crystal, case, method, remark, atoms-in-molecules (AIM) charge on the Ti undergoing attack [e], q_Bader(leaving O) [e]
amorphous SrTiO3, "reaction Ti-O + HF → Ti-F + H-O of one molecule with one Ti-O bond, at one 1.8 Å bond picked for a low transition state, with the attacked Ti bonded to 5 O, and the leaving O to 1 Ti and 3 Sr at angles of 100°, 100° and 106° to the bond, before the molecule comes", r2SCAN+rVV10, a learned potential made the glass, 2.22, -1.27